## h-BN, complex of C substituting for B and Si substituting for B, at the measured lattice, charge +1, spin 1/2, about C1 symmetry, nucleus: B with 3 N at 1.43 to 1.46 Å, 2.64 Å from the atom with the most spin
HSE06 results
quadrupole coupling eQVzz/h of ¹¹B: 3.67 MHz
field-gradient asymmetry η: 0.12
net spin on the atom (in its Voronoi cell): 0.006 electrons
net p spin on the atom (in its PAW sphere): 0.003 electrons